| crystal | symmetry | case | theory | QTAIM atomic charge q(Nb) [e] | local magnetic moment on Nb [μ_B] | V_rel [Å3] | minimum Nb-Ti distance [Å] | minimum Nb-Al distance [Å] |
|---|---|---|---|---|---|---|---|---|
| Ti2AlC | P63/mmc | Nb-for-Al substitution (NbAl) | DFT (r2SCAN) | -0.70 | 0 | -0.5 | 2.76 | 2.93 |